{"compound": "gas-phase dissociation TaO(OMe) → Ta(OMe) + O", "method": "CCSD(T)//ωB97X-D3(BJ)", "remark": "not checked against measurements; spin-contaminated", "bond dissociation energy at 0 K [eV]": 8.19}
{"compound": "gas-phase dissociation HfMeCl3 → HfCl3 + CH3", "method": "CCSD(T)//ωB97X-D3(BJ)", "remark": "not checked against measurements", "bond dissociation energy at 0 K [eV]": 3.34}
{"compound": "C2F5CH=CH2(g) dissociating to CF3CF2CHCH(g) and H(g)", "system": "parent molecule: 3,3,4,4,4-pentafluoro-1-butene", "method": "B2GP-PLYP-D3(BJ)//ωB97X-D3(BJ)", "remark": "not checked against measurements", "bond dissociation energy at 0 K [eV]": 4.74}
{"compound": "gas-phase dissociation RuCpMe → RuMe + Cp", "method": "B2GP-PLYP-D3(BJ)//ωB97X-D3(BJ)", "remark": "not checked against measurements", "bond dissociation energy at 0 K [eV]": 4.18}